Q: What does HISS give for a Pt-on-Au substitution (14-fold site) in tetragonal Au₃CaY₂ (space group P4/mmm) (1 in 12)?
A: The density of states within about 0.4 eV of the Fermi level is 0.457 states/eV per atom.

Q: What does HSE03 give for a (112̄0)-oriented rhombohedral NiPt₃ surface (space group R3̄m) (5.4 Å film) (remark: doubtful: it includes the strain energy of another functional's geometry)?
A: The surface energy is 2.15 J/m².

Q: What does vdW-DF give for HfZr3Pt4Al2Bi2 (space group C2) (remark: doubtful: it includes the strain energy of another functional's geometry)?
A: The formation energy is -0.85 eV per atom.

Task: estimate the r²SCAN result for Ca substituting for Sr in SrSnO3 (space group Imma) (1 in 6).
Answer: substitution energy 0.15 eV

Task: estimate the LDA result for Mg substituting for Ga (next to 1 P and 3 Sb) in InGa3P3Sb (space group P3m1) (1 in 12) (remark: doubtful).
Answer: net spin moment of the cell 0.191 μB and largest spin moment on one atom 0.021 μB

Task: estimate the HSE06 result for the (010) surface of Rb4IrO4 (space group C2/m) (12.9 Å film).
Answer: ionization energy 3.89 eV

Task: estimate the WC result for rhombohedral Cr₄GeSe₈ (space group R3̄m).
Answer: density of states within about 0.4 eV of the Fermi level 0.498 states/eV per atom, spin polarisation near the Fermi level 72.85 % and largest spin moment on one atom 2.962 μB

Q: What does r²SCAN give for a N-on-O substitution in rhombohedral AcHO (space group R3̄m) (1 in 8)?
A: The net spin moment of the cell is 1 μB.

Q: What does LDA give for the (11-20) surface of Ni2AgCuIn2 (space group P3m1) (4.3 Å film)?
A: The computed band gap is 0.00 eV.

Q: What does r²SCAN give for monoclinic CoPTe (space group P2₁/c)?
A: The volume is 17.1 Å³ per atom.

Task: estimate the HSE12s result for a (112̄0)-oriented rhombohedral AmF₂O₂Rb surface (space group R3̄m) (4.2 Å film).
Answer: computed band gap 4.34 eV

Q: What does MACE-MPA-0 (machine-learned potential) give for the neutral Cu vacancy in orthorhombic CuMnSe₄Sn (space group Imma) (28-atom cell, from the pure elements)?
A: The formation energy is 0.20 eV.

Q: What does PBEsol give for orthorhombic copper metasilicate (CuSiO₃) (space group Pmma) (remark: not the ground state)?
A: The largest spin moment on one atom is 0.695 μB.

Q: What does PBEsol give for Cs substituting for Ba (next to 8 Ba, 4 Ca and 2 Sr) in Ba2SrCa (space group P4mm) (1 in 16)?
A: The substitution energy is 0.67 eV.

Q: What does PET-OMat-S (machine-learned potential) give for rhombohedral Hf₂N₃NbZr (space group R3m)?
A: The lowest optical phonon at the zone centre (negative if imaginary) is 67.37 cm⁻¹.

Task: estimate the LDA result for a (010)-oriented orthorhombic La₃NiSi₃ surface (space group Imm2) (6.5 Å film).
Answer: work function 3.72 eV

Q: What does EAM (force field) give for monoclinic AlAu₈Pd₂ (space group C2/m)?
A: The lowest optical phonon at the zone centre (negative if imaginary) is 54.89 cm⁻¹.

Task: estimate the r²SCAN result for the neutral Au vacancy (site 2 of 6) in monoclinic Au₁₂Ba (space group C2/m) (26-atom cell, Au-rich) (remark: doubtful: it includes the strain energy of another functional's geometry).
Answer: formation energy 0.44 eV

Q: What does HSEsol give for a (110)-oriented monoclinic Ag₂AuBa₄ surface (space group C2/m) (13.8 Å film)?
A: The work function is 2.37 eV.

Task: estimate the GAM result for a (010)-oriented monoclinic MnP₂Rb₂S₆ surface (space group P2₁/c) (6.1 Å film) (remark: doubtful: it includes the strain energy of another functional's geometry).
Answer: surface energy 0.14 J/m²

Q: What does HSE06 give for a (100)-oriented tetragonal ScSiZr surface (space group P4/nmm) (16.0 Å film) (remark: doubtful: it includes the strain energy of another functional's geometry)?
A: The surface energy is 1.68 J/m².

Q: What does rVV10 give for a N-on-S substitution (site 1 of 3) in monoclinic Pt₃S₃Se₅V (space group Cm) (11.1% N)?
A: The density of states within about 0.4 eV of the Fermi level is 0.344 states/eV per atom, the spin polarisation near the Fermi level is 35.73 %, the net spin moment of the cell is 2.333 μB and the largest spin moment on one atom is 0.910 μB.

Q: What does PBEsol give for MgSc3Au2 (space group P4/mmm)?
A: The density of states within about 0.2 eV of the Fermi level is 0.966 states/eV per atom, the shear modulus (Hill average) is 33.98 GPa, the Young's modulus (Hill average) is 88.76 GPa, the elastic constant C11 is 119.1 GPa, the elastic constant C12 is 72.96 GPa and the elastic constant C13 is 63.88 GPa.

Q: What does PET-OMat-S (machine-learned potential) give for rhombohedral AuBiSn₂ (space group R3̄m)?
A: The formation energy is -0.07 eV per atom.